Computed values

PBEsol run on InScGe2O7 (C2/m) finished: median energy of optical excitations = 8.534 eV
r2SCAN run on AlBiO3 (C2/m), +2% biaxial strain in (001), no Poisson relaxation finished: median energy of optical excitations = 6.927 eV, energy relative to the unstrained structure = 7.320 meV atom⁻¹, mean in-plane stress σ∥ (positive = tensile) = 5.008 GPa
PBEsol run on stillwellite-type PbBPO5, +1.2% isotropic strain within the (10-10) plane finished: median energy of optical excitations = 8.832 eV, energy relative to the unstrained structure = 1.876 meV atom⁻¹, mean in-plane stress σ∥ (positive = tensile) = 2.326 GPa
evGW0@r²SCAN run on Cs3H2F (I4/mmm) finished: median energy of optical excitations = 13.85 eV
mBEEF run on AlBiSe (Pnma) finished: median energy of optical excitations = 3.888 eV
PBEsol run on ScAl3N4 (P-43m) finished: median energy of optical excitations = 6.798 eV, energy relative to the ordered Amm2 structure = -5.799 meV atom⁻¹
B3PW91 run on Ag2HgSnS2Se2 (C2) (remark: doubtful) finished: median energy of optical excitations = 5.031 eV
PBEsol run on Sr3SnF2 (Cmcm), at p = 1 GPa finished: median energy of optical excitations = 2.116 eV
HSE06+BSE run on KTlC2O6 (R-3) finished: median energy of optical excitations = 7.473 eV
rev-vdW-DF2 run on Hf2TiS6 (R-3), at p = 2 GPa finished: median energy of optical excitations = 2.499 eV
HSE06+BSE run on InS (Pnnm) finished: median energy of optical excitations = 4.035 eV
r²SCAN+rVV10 run on HfSn2PtS8 (P3m1), +2.4% isotropic strain within the (0001) plane finished: median energy of optical excitations = 4.575 eV, energy relative to the unstrained structure = 13.56 meV atom⁻¹, mean in-plane stress σ∥ (positive = tensile) = 4.059 GPa